Calculated properties

formula; case; method; nuclear quadrupole coupling constant (NQCC) of gallium-69 [MHz]; net spin within the atom's Voronoi cell [electrons]
GaN (gallium nitride); Be at the Ga position paired with a Ga vacancy, charge -1, spin 3/2, about C1 symmetry, nucleus: Ga with 4 N at 1.93 to 1.96 Å, 1.93 Å from the atom with the most spin; r2SCAN on HSE06 geometries; -12.8; -0.006